Computed values

| Compound | Space group | System | Theory | Remark | Result |
|---|---|---|---|---|---|
| Ag1 In2 | P6/mmm, #191 | - | GGA-PBE | - | mean Fermi velocity 11.29 10⁵ m/s |
| Te | Pm$\bar{3}$m, #221 | biaxial ε$_{∥}$ = -1.2%, (001) plane | LDA | - | mean Fermi velocity 15.64 10⁵ m/s |
| Ag1 Te2 Tl1 | I$\bar{4}$m2, #119 | - | r²SCAN | - | mean Fermi velocity 8.445 10⁵ m/s |
| Cu1 I1 | Fm$\bar{3}$m, #225 | - | LDA | - | mean Fermi velocity 4.057 10⁵ m/s |
| L21 FeCo$_{2}$In | - | at 3 GPa | GGA-PBEsol | - | mean Fermi velocity 5.765 10⁵ m/s; largest spin moment on one atom 2.781 μB |
| C1 N1 Ta1 Ti1 | P3m1, #156 | in the TaMoCN lattice | optB88-vdW | doubtful | mean Fermi velocity 3.223 10⁵ m/s |
| HfZrN2 | P-6m2 | - | PW91 | doubtful | mean Fermi velocity 4.620 10⁵ m/s |
| YPdCd | F-43m | - | GGA-PBEsol | - | mean Fermi velocity 5.205 10⁵ m/s |
| Zn2SbBr | P3m1 | - | LDA | doubtful | mean Fermi velocity 3.929 10⁵ m/s |
| Pt2SbAs | P-6m2 | -2% biaxial strain in the (0001) plane | GGA-PBEsol | doubtful | mean Fermi velocity 6.231 10⁵ m/s |
| As2 Mo1 | I4/mmm, #139 | - | LDA (VWN)+SOC | doubtful | mean Fermi velocity 5.583 10⁵ m/s |
| L12 CuPt$_{3}$ | - | +2.4% shear, axes [110] and [001] | GGA-PBEsol | doubtful | mean Fermi velocity 4.027 10⁵ m/s |
| Hg1 Te1 | P6$_{3}$/mmc, #194 | - | WC | - | mean Fermi velocity 2.496 10⁵ m/s |
| Co2 Ga1 Sn1 | P4/mmm, #123 | at 9 GPa | GGA-PBE | - | mean Fermi velocity 4.768 10⁵ m/s; largest spin moment on one atom 0.683 μB |
| Cu3 Ni1 | Pmmm, #47 | - | AM05 | - | mean Fermi velocity 4.827 10⁵ m/s |
| Cu1 Sb2 Si1 | P4/mmm, #123 | at 4 GPa | GGA-PBEsol | doubtful | mean Fermi velocity 10.23 10⁵ m/s |